DFT results

| Crystal | Symmetry | System | Functional | Remark | Result |
|---|---|---|---|---|---|
| W3Ag | Pm-3m | (111) surface, 4.6 Å film | BLYP | - | calculated energy band gap 0.00 eV |
| MgCd$_{2}$ZnCo$_{2}$O$_{6}$ | #8 | - | PBEsol | - | DOS within ~0.4 eV of E$_{F}$ 0.345 states/eV per atom; degree of spin polarisation around E$_{F}$ -86.96 %; highest spin magnetic moment among all atomic sites 2.562 μ_B |
| 4H-Ag | P63/mmc | (0001) surface, 16.5 Å film | r2SCAN | - | DOS within ~0.2 eV of E$_{F}$ 0.276 states/eV per atom |
| TaWMo$_{2}$Se$_{8}$ | #25 | - | optB88-vdW | doubtful | DOS within ~0.4 eV of E$_{F}$ 0.272 states/eV per atom |